DFT results

| crystal | space group | system | functional | result | experiment |
|---|---|---|---|---|---|
| CoHf2N2 | I4/mmm | - | r²SCAN | B0 257 GPa | - |
| Pt3Cd2 | P4/m | - | r²SCAN | electrical resistivity at 300 K 12.5 uOhm cm | - |
| SrCu(SO3)2 | C2/c | - | r²SCAN+U | thermal-conductivity-weighted median phonon mean free path Λ50 at 300 K (Boltzmann transport, r2SCAN with Hubbard U) 18.6 nm; four-phonon scattering fraction for heat-carrying modes at 300 K from the Boltzmann transport equation with r2SCAN+U 13.4 % | - |
| Y2MnSi2 | C2/m | - | r²SCAN | B0 88 GPa | - |
| GeSiO4 | I-4 | - | strained cells' stresses (r²SCAN) | P-wave modulus (AMSET input) 59 GPa | - |
| Pr3Hg8 | R-3m | - | r²SCAN | mass density 12.14 g/cm³; energy relative to competing phases 17 meV atom⁻¹; DOS(EF) 0.44 per eV per atom | - |
| Pr10Sb3Te3 | P-62m | - | r²SCAN+rVV10 | heat of formation -1.23 eV per atom | - |
| HfZrO4 (hafnium zirconate) | P-1 | - | harmonic phonons in HSE06 (as a correction to r²SCAN's) | 1D u_rms (Zr, 298 K, HSE06) 0.053 Å; HSE06 Zr-projected mean phonon frequency 240 cm⁻¹ | - |
| Sc2CuSi2 | C2/m | - | r²SCAN | mean atomic volume 16.5 Å³ per atom | - |
| SrCu4As2 | R-3m | gap: HSE06 | Meep, on r²SCAN+rVV10 | best focus (BF) difference between two pitches on the photomask 5.6 nm; dense L/S contrast of the mask 96.0 % | - |
| Cs2In7Sb | P-4m2 | - | r²SCAN+rVV10 | rigidity modulus 13 GPa; E 34 GPa | - |
| ErBO3 | C2/c | - | r²SCAN | mass density 7.10 g/cm³; energy relative to competing phases -62 meV atom⁻¹ | - |
| cubic dimagnesium silicide | - | temperature: 300 | Boltzmann equation in PET-MAD, on a structure that the potential relaxed and DFT didn't | proportion of lattice thermal conductivity due to interband phonon tunnelling at 300 K (Boltzmann transport, machine-learned interatomic potential) 1.00 %; relative contribution of four-phonon processes to the scattering of heat-carrying modes at 300 K, from the Boltzmann transport equation with a machine-learned potential 7.0 %; phonon mean free path at which the normalized cumulative κL reaches 0.5 (BTE with an MLFF, T = 300 K) 25.8 nm; κ_lat (a axis, 300 K, MLIP-BTE) 11.71 W m⁻¹ K⁻¹; lattice thermal conductivity κb at 300 K from BTE calculations with an ML potential 11.71 W m⁻¹ K⁻¹; κph ∥ c (300 K, BTE, ML potential) 11.71 W m⁻¹ K⁻¹ | thermal conductivity = 7.9 W/(m K) (298 K, lattice part), thermal conductivity = 7.91 W/(m K) |
| Mn3SiN | I4/mcm | - | r²SCAN | B0 105 GPa | - |
| CaPdBi | Pnma | - | r²SCAN+rVV10, from the optical spectrum | intraband plasma frequency 3.61 eV | - |
| Rh3Bi2S2 | I2_13 | - | r²SCAN | heat of formation -0.41 eV per atom | - |